BaCdS2 (Pnma, No. 62) by r²SCAN+rVV10 => net magnetic moment 0.00 μB/atom
Li2Ni2Si (R-3m, No. 166) by r2SCAN meta-GGA => net magnetic moment 0.00 μB/atom
Cl4GdLi (I4_1/a, No. 88) by r²SCAN+rVV10 (remark: the magnetic order is undecided) => net magnetic moment 1.17 μB/atom
HgMg2Se3 (Cc, No. 9) by r²SCANh => net magnetic moment 0.00 μB/atom
Cu4PdSc (F-43m, No. 216) by r2SCAN meta-GGA => net magnetic moment 0.00 μB/atom
CdCr4Se8 (F-43m, No. 216) by r2SCAN meta-GGA => net magnetic moment 0.77 μB/atom
CeGeO4 (I41/amd) by r2SCAN meta-GGA => net magnetic moment 0.00 μB/atom
Lu2N2Pt (I4/mmm, No. 139) by r2SCAN meta-GGA => net magnetic moment 0.00 μB/atom
BaP10Si7 (P1, No. 1) by r²SCAN+rVV10 => net magnetic moment 0.00 μB/atom
yttrium indate (YInO3) (R-3, No. 148) by r2SCAN meta-GGA => net magnetic moment 0.00 μB/atom
BaSr3Zr4O12 (Pm) by r2SCAN meta-GGA => net magnetic moment 0.00 μB/atom
Ta2MnAl3 (P63/mmc) by r2SCAN meta-GGA => net magnetic moment 0.00 μB/atom